Computed values

A neutral O vacancy (site 3 of 3) in Sr2Zn3O5 (strontium zinc oxide) in Immm (50 atoms/cell) was studied in r2SCAN+D3(BJ)-ATM, where its theoretical widest gap near the Fermi level equals 0.963 eV and its theoretical gap between filled and empty levels equals 0.963 eV.